{"formula": "initially bare diamond(100), with symmetric dimers (2×1), after adsorbing 15.8 HF per nm²", "case": "1.01 nm² cell", "xc": "r²SCAN+rVV10", "remark": "from a provisional projection; r2SCAN+rVV10's magnetism here may be an artefact", "average H–F ICOHP of added H bonded to 1 F [eV]": -8.94, "mean H-F bond order (ICOBI) for added H bonded to 1 F": 0.61}